{"formula": "amorphous La52Nb48 oxide", "xc": "r²SCAN", "remark": "a learned potential made the glass", "ε(0)": 22.253}